BFeMnO₄ in Pnma, #62, (010) surface plane, outermost layer half a plane of BFeMnO4, subsurface BFeMnO4
functional: r2SCAN+U
E_surf: 0.91 J/m2